When AlGeNi (space group F-43m, #216) is calculated with r²SCAN, the work of adhesion to Zn(0001) by r2SCAN is 1.53 J/m² and the wetting ratio with Zn(0001) by r2SCAN is 1.96.